Calculated properties

We ran r²SCAN+SOC on the point defect Hf_Zr in intermetallic ZrNiGa (P-62m) (1/9 substitution) and found that its D(E) averaged from about 0.4 eV below to about 0.4 eV above E_F is 0.426 states/eV per atom.
When the neutral point defect Ca_Y in calcium yttrium silver sulfide CaYAgS3 (P21/m) (24-atom cell, chemical potentials of the pure elements) is calculated with PBEsol, the E_form is 1.62 eV.
When the neutral point defect Mg_Se (next to 1 Mg and 3 Sc) in magnesium yttrium scandium selenide MgYSc4Se8 (R3m) (supercell size: 28 atoms) is calculated with r2SCAN, the average outward relaxation of the first-neighbor shell around the defect is 0.564 Å and the maximum displacement of a host atom from its unrelaxed position is 2.105 Å.
We ran r2SCAN on the (10-10) surface plane of intermetallic FeIrGa (P-62m) (16.4 Å slab) and found that its D(E) averaged from about 0.2 eV below to about 0.2 eV above E_F is 0.477 states/eV per atom, its electron spin polarization in an energy window around E_F is -29.28 % and its largest single-site spin moment (m_max) is 3.301 Bohr magnetons.
We ran WC on the neutral point defect Li_i in TlMnSbI6 (P312) (27-atom cell, chemical potentials of the pure elements) (remark: doubtful: it includes the strain energy of another functional's geometry) and found that its E_form is -0.89 eV.
We ran r2SCAN on the point defect Cu_Ni (site 4 of 5) in molybdenum nickel germanide MoNi14Ge (P4/mmm) (1/28 substitution) (remark: doubtful: the average over energy may be far from the value at the Fermi level itself, and can even change the other way) and found that its electron spin polarization in an energy window around E_F is -49.73 %.
When the (100) surface plane of intermetallic TiFe2Al5 (I4/mmm) (3.9 Å slab) is calculated with r2SCAN, the surface energy is 1.81 J/m².
We ran HISS on Sn substituting for Al in LuIrAl (P-62m) (11.1% Sn) and found that its D(E) averaged from about 0.4 eV below to about 0.4 eV above E_F is 0.365 states/eV per atom.
When the (11-20) surface plane of Al4P3As (P3m1) (5.8 Å slab) is calculated with PBEsol, the CBM depth below vacuum is 4.55 eV.
We ran HSE06 on the (110) surface plane of intermetallic Zr2FeIn (P4/mmm) (4.4 Å slab) (remark: doubtful) and found that its workfunction is 3.98 eV.
We ran PBEsol on the neutral point defect Va_V (site 3 of 6) in V16SiC4 (C2/m) (supercell size: 42 atoms) and found that its D(E) averaged from about 0.4 eV below to about 0.4 eV above E_F is 0.814 states/eV per atom.
When the point defect Hg_Ga (next to 3 As and 1 Se) in Ga5As3Se3 (Pmm2) (1/30 substitution) is calculated with PBEsol+D3 (remark: doubtful: it includes the strain energy of another functional's geometry), the substitutional energy is 1.25 eV.
When the (010) surface plane of sodium uranium sulfide Na2US3 (C2/m) (5.9 Å slab) is calculated with HSE06, the total magnetic moment per atom is 0.33 Bohr magnetons per atom.
When the neutral point defect Vac_Sn (6-fold site) in a sheet of tin sulfide Sn2S3 (supercell size: 30 atoms) is calculated with PBEsol (remark: doubtful), the CBM depth below vacuum is 4.68 eV.
We ran LDA on Mg2Cd2S2TeSe (Pm) (remark: doubtful: it includes the strain energy of another functional's geometry) and found that its mixing energy relative to MgCdSSe and MgCdSTe in the Pmc21 structure is 8.187 meV/atom.
We ran HSE06 on the (100) surface plane of barium silver silicide BaAgSi (Immm) (6.7 Å slab) and found that its workfunction is 3.20 eV.
When the point defect Cd_Cu in intermetallic Hf6PdCu (C2/m) (1/4 substitution) is calculated with HSE06, the substitutional energy is 0.30 eV.
When AsNbO4 (P-1) is calculated with r²SCAN+D3(BJ)-ATM, the conduction-band effective mass is 2.29 mₑ.
We ran r²SCAN+D4 on the (010) surface plane of InGa2As2Sb (Cm) (6.3 Å slab) and found that its VBM depth below vacuum is 5.08 eV.
We ran PBEsol on the neutral point defect Vac_O (next to 2 Cr) in barium zirconium chromium oxide Ba3ZrCr2O9 (P-3m1) (30-atom cell, chemical potentials of the pure elements) and found that its E_form is 3.61 eV.
When the sodium aluminum selenide NaAlSe2 (I-42d) is calculated with rev-vdW-DF2, the hole effective mass m_h* harmonically averaged over directions is 0.582 mₑ.
When Ir substituting for Rh in RhTaO4 (P2/c) (1 in 4) is calculated with r2SCAN, the length of lattice vector a is 4.530 Å, the lattice parameter b is 5.705 Å, the c is 5.136 Å, the average of the 6 shortest interatomic distances from the doping site is 2.043 Å and the change in cell volume per atom is 0.303 %.
When the (100) surface plane of intermetallic SrMgAg5 (I-4m2) (10.8 Å slab) is calculated with HISS, the computed E_gap is 0.00 eV.
When the (100) surface of HgTlCl (P4/nmm) (4.4 Å film) is calculated with TASK, the VBM depth below vacuum is 6.14 eV.